First-principles data

amorphous SiO2 with 4.1 OH per nm², reaction O-H* + HfCp(NMe2)3 → O-Hf(C5H5)(NMe2)2* + HNMe2 (HfCp(NMe2)3 = (cyclopentadienyl)tris(dimethylamido)hafnium) at a full inhibitor layer of butyltrihydroxysilane (bound by Si(nBu)(OH)3 + H* → SiC4H11O2* + H2O; 2.8 per nm²), less one molecule per cell,, 1.45 nm² cell by rev-vdW-DF2//r2SCAN+rVV10 (remark: not checked against measurements; one patch of a glass that a learned potential made; the slab has a lower form) → apparent barrier (transition state vs. separated reactants) -1.00 eV, shift of the transition-state energy by the inhibitor, inhibited less uninhibited surface, each at its best site 0.46 eV, adsorbed-product state energy with respect to the isolated reactants -1.60 eV, ΔE, separated reactants → separated products -0.86 eV